{"formula": "Si(100)-(2×1), with one H on each dimer atom, after adding 5.1 HF per nm²", "case": "one impact of a neutral 25 eV Ar atom, perpendicular incidence, path 1.55 Å from F lying 0.4 Å above the top and 1.44 Å from Si lying 0.5 Å below the top, slab temperature 0 K, at the time of largest force on the projectile", "xc": "r2SCAN molecular dynamics", "remark": "one trajectory, not a mean", "force on the projectile [eV/Å]": 12.4, "distance from the projectile to the nearest F atom [Å]": 1.91, "depth of the projectile (below the host's highest atom, negative above it) [Å]": -1.06, "kinetic energy of the projectile [eV]": 19.49}
{"formula": "fluorinated (-111) facet of m-HfO2 carrying 18.3 F per nm²", "case": "one impact of a neutral 25 eV Kr atom, normal incidence at 0 K, aimed 0.1 Å off the highest Hf, the path missing an F 1.8 Å above the top by 0.54 Å and a top-level Hf by 0.10 Å, when the force on the projectile is largest", "xc": "r2SCAN molecular dynamics", "remark": "one trajectory, not a mean", "force on the projectile [eV/Å]": 18.2, "distance from the projectile to the nearest F atom [Å]": 1.79, "depth of the projectile (below the host's highest atom, negative above it) [Å]": -3.08, "kinetic energy of the projectile [eV]": 14.73}
{"formula": "single WSe2 sheet", "case": "one impact of a neutral 25 eV Ar atom, incident along the normal, aimed at a point 0.1 Å from the middle of the widest gap between the top atoms, trajectory axis 1.81 Å from a surface-top Se and 1.94 Å from another surface-top Se, slab temperature 0 K, at maximum force on the projectile", "xc": "r2SCAN molecular dynamics", "remark": "one trajectory, not a mean", "force on the projectile [eV/Å]": 15.0, "distance from the projectile to the nearest Se atom [Å]": 2.02, "depth of the projectile (below the host's highest atom, negative above it) [Å]": -0.71, "kinetic energy of the projectile [eV]": 11.93}